MS-PBEl run on WMn4Al (F-43m), Re_Mn defect, 1 in 16 finished: density of states within about 0.4 eV of the Fermi level = 0.849 states/eV per atom, spin polarisation near the Fermi level = 29.69 %, largest spin moment on one atom = 1.372 μB
HSE06 hybrid DFT run on MgAg2GeTe4 (I-42m), (100) surface, 12.7 Å film finished: mean distance to the nearest neighbour = 2.639 Å, distance between the film's outermost nuclei = 12.84 Å, shortest distance between two atoms = 2.518 Å
AM05 run on Zr2ZnN (R-3m), Hf substituting for Zr, 1 in 14 finished: density of states within about 0.4 eV of the Fermi level = 0.498 states/eV per atom
PET-OMat-S (machine-learned potential) run on Sn2SSe (Pmc2_1) (remark: doubtful: it includes the strain energy of another functional's geometry) finished: formation energy = -0.44 eV/atom
HSE06+D3(BJ) run on In8TeS2Se5 (P3m1) finished: calculated widest gap near the Fermi level = 0.965 eV, calculated gap between filled and empty levels = 0.965 eV
SevenNet-0 (machine-learned potential) run on AuCu3Sn4 (P-3m1), neutral V_Sn defect (site 2 of 4), 48-atom cell, from the pure elements finished: formation energy = 1.22 eV
HSE06 hybrid DFT run on InAl2As2Sb (Pm), Ga_In defect (next to 3 As and 1 Sb), 1 in 4 (remark: doubtful: it includes the strain energy of another functional's geometry) finished: substitution energy = -0.20 eV
HSE06 hybrid DFT run on Pb4SnSe5 (C2/m), (100) surface, 18.6 Å film finished: calculated smallest direct gap = 0.748 eV
r2SCAN meta-GGA run on CaPt4Ag (F-43m), neutral Ag-on-Pt antisite, 24-atom cell, from the pure elements finished: formation energy = 0.88 eV
DFT-LDA run on Sc3BC3 (P4/mmm), (110) surface, 7.0 Å film (remark: doubtful: it includes the strain energy of another functional's geometry) finished: surface energy = 1.50 J/m2
r2SCAN meta-GGA run on TiCo7 (Fm-3m), neutral Ti vacancy, 32-atom cell (remark: doubtful) finished: density of states within about 0.4 eV of the Fermi level = 0.750 states/eV per atom, spin polarisation near the Fermi level = -61.51 %, net spin moment of the cell = 45.14 μB, largest spin moment on one atom = 2.017 μB
r2SCAN meta-GGA run on FeAlO4 (I4_1md), neutral V_Al defect, 36-atom cell (remark: not the ground state; doubtful: the moment doesn't fit the electron count, so bands are partly filled on this k-mesh) finished: calculated gap between filled and empty levels = 0.000 eV
HSE12s run on Hf3Ru2Pd, (101)-oriented slab, about 12 Å thick ({310} on the underlying cubic axes), with Os for the outermost Ru finished: density of states within about 0.2 eV of the Fermi level = 0.500 states/eV per atom
DFT-LDA run on Pd2AgSn2 (P-3m1) finished: density of states within about 0.2 eV of the Fermi level = 0.298 states/eV per atom
r2SCAN meta-GGA run on NbVFe2 (P4/mmm) (remark: doubtful: it includes the strain energy of another functional's geometry) finished: formation energy = 0.08 eV/atom
HSE06 hybrid DFT run on Hg2Zn5S6Se (P1), neutral V_Zn defect (site 3 of 5), 28-atom cell (remark: doubtful: the run may have ended in a false, metastable or unconverged electronic or spin state) finished: calculated widest gap near the Fermi level = 1.873 eV, calculated gap between filled and empty levels = 0.000 eV
r2SCAN meta-GGA run on La3NiAl5 (P31m), Si_Al defect (9-fold site), 1 in 15 finished: substitution energy = -0.71 eV
DFT (PBEsol) run on Rh2Zn (I4/mmm), Al substituting for Zn, 1 in 9 finished: density of states within about 0.4 eV of the Fermi level = 1.154 states/eV per atom
DFT (PBEsol) run on D019 Ti3In (P63/mmc), Cd substituting for In, 1 in 6 finished: density of states within about 0.4 eV of the Fermi level = 1.285 states/eV per atom
DFT (PBEsol) run on AlB2-type HfB2 (P6/mmm), (10-11) surface, 6.4 Å film finished: density of states within about 0.2 eV of the Fermi level = 0.286 states/eV per atom
HSE06 hybrid DFT run on AgTlI2 (I4/mcm), neutral V_Tl defect, 32-atom cell, from the pure elements (remark: doubtful: it includes the strain energy of another functional's geometry) finished: formation energy = 1.98 eV
r2SCAN+rVV10 run on Rh4Co(110) surface (I4/m), 12.5 Å film (remark: doubtful: it includes the strain energy of another functional's geometry) finished: surface energy = 3.06 J/m2
DFT-LDA run on VNi2Zn (P4/mmm), (110) surface, 5.4 Å film finished: density of states within about 0.2 eV of the Fermi level = 0.828 states/eV per atom
HSE06 hybrid DFT run on Ta8Sn(100) surface (I4/mmm), 4.9 Å film finished: calculated band gap = 0.00 eV